With r2SCAN0+SOC, we obtain for orthorhombic Pb$_{4}$SnTe$_{5}$ in Immm a calculated E$_{g}$ of 0.60 eV. Experimentally, Pb0.8Sn0.2Te (alloy, Fm-3m) has a band gap of 0.21 eV (300 K, p-type, electrolyte contact, near-surface region, capacitance-voltage extrapolation).

With r²SCAN, we obtain for tetragonal MgAuZn$_{2}$ in I4/mmm (at the lattice parameters of MgPdZn$_{2}$) a mean NN distance of 2.685 Å and an Au-site bond length averaged over the 12 nearest neighbours of 2.757 Å.

With PET-OMat-S (machine-learned potential), we obtain for tetragonal LiAgGa$_{2}$Te$_{4}$ in I-4 (uniaxial strain ε = +1.2% along [110]) an E$_{strain}$ of 0.555 meV atom⁻¹ and a stress along the uniaxial loading direction (positive for tension) of 0.464 GPa.

With HSE, we obtain for MoN2 in P63/mmc (-1.2% uniaxial strain along [11-20]) a calculated E$_{g}$ of 1.59 eV.

Calculations on trigonal SrMg$_{5}$P$_{4}$ in P-3m1 with SevenNet-0+D3(BJ) (machine-learned potential) yield a heat of formation of -0.82 eV per atom.

Calculations on trigonal Al$_{6}$P$_{5}$As in P3m1 (under 1.5 GPa) with r²SCAN yield a lowest q = 0 optical phonon frequency ν$_{opt}$ (minus sign if imaginary) of 59.57 cm⁻¹, a directionally averaged lattice thermal conductivity κ$_{L}$ at 300 K of 60.09 W/m-K, a 300 K lattice thermal conductivity (LTC) transverse to the c axis of 73.13 W/m-K and a lattice thermal conductivity (κ$_{xx}$ + κ$_{yy}$ + κ$_{zz}$)/3 at 300 K with one isotope per element of 60.09 W/m-K.

Calculations on triclinic CuHg$_{2}$GaSe$_{3}$S in P1 with GGA-PBEsol yield a shear sound speed (polycrystalline) of 1.755 km s⁻¹ and a θ$_{D}$ from the mean sound velocity of 203.6 K.

With HSEsol, we obtain for tetragonal PdNiSn$_{4}$ in P4/mmm (under 2 GPa) an atomic volume of 20.3 Å³ per atom.

Calculations on tetragonal Sn$_{3}$Si$_{7}$ in I-4m2 with SevenNet-l3i5 (machine-learned potential) (remark: without LO-TO splitting) yield a highest-frequency Γ mode without LO–TO splitting of 429 cm⁻¹.

Calculations on monoclinic Al$_{4}$N$_{3}$Sb in Pm with r²SCAN yield a calculated E$_{g}$ of 0.00 eV.

With r2SCAN+D3(BJ), we obtain for orthorhombic ZnBiI in Cmcm (uniaxial strain ε = -0.8% along [001]) an E$_{strain}$ of 0.289 meV atom⁻¹ and a stress along the uniaxial loading direction (positive for tension) of -0.324 GPa.

With PET-OMAD-S (machine-learned potential), we obtain for tetragonal ZrTaSi in I4/mmm an atomic volume of 17.8 Å³ per atom.

Calculations on trigonal Mg$_{3}$Zn$_{3}$S$_{4}$Te$_{2}$ in P3m1 with r²SCAN yield a calculated smallest direct gap of 0.679 eV.

Calculations on tetragonal V$_{2}$Fe$_{3}$Al in P4/mmm with PET-OMat-S (machine-learned potential) yield an atomic volume of 11.8 Å³ per atom.

Calculations on rhombohedral CaGeF$_{6}$ in R-3m with GGA-PBEsol yield a calculated smallest direct gap of 5.466 eV.

With HISS, we obtain for LaRu2SiAs in I4mm (+0.5% biaxial strain in the (001) plane) a DOS near E$_{F}$ (about ±0.2 eV) of 0.305 states/eV per atom, an E$_{strain}$ of 0.967 meV atom⁻¹ and a ⟨σ$_{∥}$⟩ (tension positive) of 1.768 GPa.